C11H8N4O7 (P-1) was studied in r2SCAN+rVV10, where its calculated least direct gap equals 2.09 eV.
Within HSE06, Sc3O3Se (R-3) is found to have a calculated least direct gap of 1.38 eV and a calculated band gap with spin-orbit coupling of 0.70 eV.
K2RhCl2F4 (I4/mmm) was studied in HSE06, where its calculated least direct gap equals 1.98 eV.
C11H9CdN7O4 (P-1) was studied in r2SCAN+rVV10, where its calculated least direct gap equals 3.06 eV.
C14H18O3 (P1) was studied in HSE06, where its calculated least direct gap equals 5.38 eV and its calculated band gap with spin-orbit coupling equals 5.38 eV.
Cs6AuH2Br3 (C2/m) was studied in r2SCAN+rVV10, where its calculated least direct gap equals 2.96 eV and its calculated band gap with spin-orbit coupling equals 2.84 eV.
Within GW (G0W0@r2SCAN), NbV2O6 (P1) is found to have a calculated least direct gap of 1.31 eV, a calculated band gap with spin-orbit coupling of 1.29 eV, a quasiparticle weight at valence top of 0.64 and a quasiparticle weight at conduction bottom of 0.65.
W2MoTe2Se2S2 (P3m1) was studied in HSE06, where its calculated least direct gap equals 0.27 eV and its calculated band gap with spin-orbit coupling equals 0.00 eV.
LiAuO2 (I4122) was studied in r²SCAN, where its calculated least direct gap equals 1.98 eV and its calculated band gap with spin-orbit coupling equals 1.78 eV.
Within HSE06, boron subphosphide (R-3m) is found to have a calculated least direct gap of 3.48 eV and a calculated band gap with spin-orbit coupling of 3.22 eV. As measured, B6P (R-3m) has a band gap of 3.3 eV (boron carbide type, 300 K, indirect, E perpendicular to c, optical absorption).
CH8N4O4S (P-1) was studied in HSE06, where its calculated least direct gap equals 7.07 eV and its calculated band gap with spin-orbit coupling equals 7.01 eV.
GdLu7O12 (I212121) was studied in HSE06, where its calculated least direct gap equals 5.25 eV.
Within GW (G0W0@r2SCAN), BiCdSe2I (C2/m) is found to have a calculated least direct gap of 2.18 eV, a quasiparticle weight at valence top of 0.76, a quasiparticle weight at conduction bottom of 0.79, a calculated band gap with spin-orbit coupling of 1.72 eV and a calculated least direct gap with spin-orbit coupling of 1.77 eV.
Within HSE06, Cs2AcScTe4 (P2/m) is found to have a calculated least direct gap of 1.91 eV, a calculated band gap with spin-orbit coupling of 1.61 eV and a calculated least direct gap with spin-orbit coupling of 1.61 eV.
KAuZrSe3 (P21/m) was studied in r2SCAN+rVV10, where its calculated least direct gap equals 0.66 eV and its calculated band gap with spin-orbit coupling equals 0.50 eV.
Within HSE06, montebrasite (LiAl(PO4)(OH)) is found to have a calculated least direct gap of 7.97 eV and a calculated band gap with spin-orbit coupling of 7.94 eV.